Within rev-vdW-DF2, Ba2TlNbO6 in Fm-3m (remark: doubtful: it includes the strain energy of another functional's geometry) is found to have a relative energy vs. the I4/m polymorph of 7.71 meV per atom.